DFT results

r²SCAN with HSE06 band edges gives ZnS(110) with an Au overlayer (remark: this method failed a lab check: a barrier's change between two contacts on one III–V crystal; this method failed a lab check: a barrier's change between two nitrides or other such compounds on Si or Ge) a barrier height ΦBn of 1.60 eV and a barrier height ΦBp of 1.76 eV. Measurements on Au on ZnS find a Schottky barrier for electrons of 2 eV (300 K, n-type).

LDA gives Nb2CS MAX phase [P63/mmc, hexagonal] a bulk modulus K of 226 GPa.

HSE06 with r²SCAN's spin-orbit shift predicts that PtSSe on Mo0.5W0.5Te2 has a calculated energy gap of the bottom layer of 1.29 eV and a calculated energy gap of the top layer of 2.11 eV.

r²SCAN with HSE06 band edges gives Si(111) with a Sc5Si3 overlayer a barrier height ΦBn of 0.167 eV and a barrier height ΦBp of 0.952 eV.